DFT results

* Mg₃AuAg₂ [P3̄m1, no. 164], neutral Vac_Ag (site 1 of 3), supercell size: 36 atoms, reference: pure elements: DFT (PBEsol) formation energy 0.45 eV
* LaTaSi₃ (112̄0) surface [P6₃/mmc, no. 194], 9.3 Å slab: HSE06 hybrid DFT calculated band gap 0.00 eV
* MgPt₃ [Cmmm, no. 65], neutral Mg_Pt (next to 2 Mg and 10 Pt), 32-atom cell, Pt-rich growth conditions: DFT (PBEsol) formation energy 1.06 eV
* purple plague (AuAl₂) [Fm3̄m, no. 225], (311)-oriented surface, 12.7 Å slab: vdW-DF2 calculated band gap 0.00 eV [measured: bulk AuAl2 (Fm-3m): band gap = 0 eV (a metal, no gap)]
* SrNiSO₂ [Cmcm, no. 63]: DFT (PBEsol) volume 14.6 Å³ per atom
* Sc₄Pt₂CuZn (112̄0) surface [R3̄m, no. 166], 4.6 Å slab: HSE06 hybrid DFT (remark: doubtful: it includes the strain energy of another functional's geometry) surface energy 1.27 J/m²
* CsAgCl₃ [I4/mmm, no. 139], neutral Vac_Ag (4-fold site), supercell size: 40 atoms, reference: pure elements: DFT (PBEsol) formation energy 1.41 eV
* Y₃Cu₂Al (110) surface [P4/mmm, no. 123], 9.7 Å slab: r2SCAN meta-GGA work function 3.37 eV
* CuGeO3 [C2/m], sheet, 2 layers: HSE06+D3 (remark: not the ground state) cleavage energy 0.32 J/m²
* ZrMn₆GaSn₅ [P6̄m2, no. 187], neutral Vac_Sn (site 1 of 4), supercell size: 39 atoms, reference: pure elements: DFT (PBEsol) formation energy 2.95 eV
* Ti₄Rh₄AsP₃ [P4̄3m, no. 215]: r2SCAN meta-GGA bulk modulus 181 GPa
* KBa₃Nb₄O₁₂ [P4/mmm, no. 123], C_O (site 3 of 3), 1 in every 24 substituted: HSE06 hybrid DFT density of states within about 0.4 eV of the Fermi level 0.159 states/eV per atom
* NaCl-type BaO: DFT (PBEsol) calculated widest gap near the Fermi level 1.832 eV, calculated gap between filled and empty levels 1.832 eV [measured: band gap = 3.9 eV]
* In₂GaAl₂Sb₅ (100) surface [I4̄m2, no. 119], 8.9 Å slab: PBEsol+D3 ionization potential 4.55 eV
* Bi₃SbS₆ (110) surface [Cmc2₁, no. 36], 8.5 Å slab: HSE06 hybrid DFT electron affinity 3.53 eV
* Fe2Al [P-3m1], (0001) surface, 10.2 Å film: MACE-MPA-0 (machine-learned potential) surface energy 2.58 J/m²
* CrNi₃S₄ [P4̄3m, no. 215]: PET-OMat-S (machine-learned potential) volume 17.5 Å³ per atom
* Ta9Re2Si16 [C2], middle pair: r2SCAN+SOC density of states within about 0.4 eV of the Fermi level 0.348 states/eV per atom
* Sn₂Cd₆TeSSe₆ [Amm2, no. 38]: PET-OMAD-S (machine-learned potential) bulk modulus 63 GPa
* tetragonal VIr, Nb_V, 1 in every 16 substituted: HSE06 hybrid DFT substitution energy -0.21 eV
* NaAgF2 [P63/mmc], neutral Ag vacancy, 32-atom cell, from the pure elements: DFT (PBEsol) formation energy 0.67 eV
* Rh₂NiAl [P4/mmm, no. 123]: DFT (PBEsol) (remark: doubtful: the average over energy may be far from the value at the Fermi level itself, and can even change the other way) density of states within about 0.4 eV of the Fermi level 1.004 states/eV per atom
* Ta₃Nb₄Fe [P4/mmm, no. 123], neutral Vac_Nb (8-fold site), supercell size: 32 atoms, reference: pure elements: PET-OMat-S (machine-learned potential) formation energy 2.95 eV
* Ge₃As₂P [C2/m, no. 12]: rVV10 shear modulus (Hill average) 24.91 GPa, Young's modulus (Hill average) 61.01 GPa, Poisson's ratio (Hill average) 0.225